First-principles data

| compound | space group | functional | result |
|---|---|---|---|
| Na₂LaAcSe₄ | No. 10 | r2SCAN+rVV10 | electrons per atom (filled shells, La 5d) 1.7; electrons per atom (filled shells, La 4f) 0.2; band centre from the valence band top (filled shells, La 4f) -0.69 eV; electrons per atom (filled shells, Ac 6d) 1.8; electrons per atom (filled shells, Ac 5f) 0.5; band centre from the valence band top (filled shells, Ac 5f) -1.89 eV |
| Tm₃Pt | No. 62 | r2SCAN | mean Bader charge (Tm) 0.95 e; mean Bader charge (Pt) -2.86 e |
| Y₆PdAs₂Se₃ | No. 12 | r2SCAN | unscreened plasma energy of free electrons 2.48 eV; least unscreened plasma energy over polarisations 1.94 eV; lowest plasmon 15.85 eV; sunlight absorbed by an opaque piece 57 %; daylight through a 10 nm film 61 %; width of hyperbolic range 0.00 eV |
| Y₄PdAg₃ | No. 123 | r2SCAN | formation energy -0.46 eV per atom |
| Ni₁₂Sn₃As | No. 123 | r2SCAN | electrons per atom (filled shells, Ni 3d) 8.9; band centre from the Fermi level (filled shells, Ni 3d) -1.91 eV; electrons per atom (filled shells, Sn 5s) 1.5; band centre from the Fermi level (filled shells, Sn 5s) -8.68 eV; electrons per atom (filled shells, Sn 5p) 2.9; band centre from the Fermi level (filled shells, Sn 5p) -4.69 eV |
| Sr₂CaLaTe₄ | No. 10 | r2SCAN+rVV10 | unscreened plasma energy of free electrons 2.85 eV; least unscreened plasma energy over polarisations 2.69 eV; lowest plasmon 1.11 eV; interband onset 0.76 eV; width of clear window above plasmon 0.06 eV; sunlight absorbed by an opaque piece 76 % |
| Ag2Hg7P8Br6 | C2/m | r2SCAN | field gradient Vzz (Ag) -6.29 ×10²¹ V/m²; field gradient's asymmetry (Ag) 0.46 |
| CaLaPt2 | Amm2 | r2SCAN | reflectance (450 nm) 50 %; reflectance (550 nm) 47 %; reflectance (633 nm) 46 %; reflectance (650 nm) 47 % |